Computed values

## tetragonal As4BePbSn2 (space group I-4)
r2SCAN results
density: 5.696 g/cc
mean nearest-neighbour distance: 2.463 angstrom
a: 6.045 angstrom
c lattice constant: 12.02 angstrom
average nearest-neighbor distance at the 4-coordinate Pb site: 2.859 angstrom

## InGa2Al3P6 (space group R3)
r2SCAN results
density: 3.404 g/cc
mean nearest-neighbour distance: 2.377 angstrom
a: 6.763 angstrom
c lattice constant: 19.25 angstrom
average nearest-neighbor distance at the 4-coordinate P site: 2.398 angstrom

## Sc3AlN4 (space group P21/m)
r2SCAN results
density: 4.231 g/cc
mean nearest-neighbour distance: 2.170 angstrom
a: 5.402 angstrom
b: 3.113 angstrom
c lattice constant: 10.32 angstrom
angle β between the conventional lattice vectors a and c: 99.68 °

## Ce2RhCuGe4 (space group Amm2)
PBEsol results
density: 8.108 g/cc
mean nearest-neighbour distance: 2.569 angstrom
a: 4.263 angstrom
b: 4.211 angstrom
c lattice constant: 16.82 angstrom
average nearest-neighbor distance at the 15-coordinate Ce site: 3.240 angstrom

## trigonal HfSe6SiZr (space group P3m1)
PBEsol results
density: 6.853 g/cc
mean nearest-neighbour distance: 2.644 angstrom
a: 4.893 angstrom
c lattice constant: 9.016 angstrom
average nearest-neighbor distance at the 6-coordinate Si site: 2.752 angstrom

## cubic AgCu7 (space group Fm-3m)
r2SCAN results
density: 9.347 g/cc
mean nearest-neighbour distance: 2.589 angstrom
a: 7.323 angstrom
average nearest-neighbor distance at the 12-coordinate Cu site: 2.589 angstrom

## trigonal C4Nb3Ti3 (space group P3m1)
PBEsol results
density: 6.177 g/cc
mean nearest-neighbour distance: 2.114 angstrom
a: 3.097 angstrom
c lattice constant: 15.22 angstrom
first-shell ⟨d⟩ at the Nb site: 2.216 angstrom

## monoclinic As4Ca3In2 (space group C2/m)
r2SCAN results
density: 4.680 g/cc
mean nearest-neighbour distance: 2.771 angstrom
a: 15.88 angstrom
b: 4.169 angstrom
c lattice constant: 7.286 angstrom
angle β between the conventional lattice vectors a and c: 107.2 °
experiment: As4Ca3In2 (orthorhombic): density 4.69 g/cm³ (calculated from X-ray cell)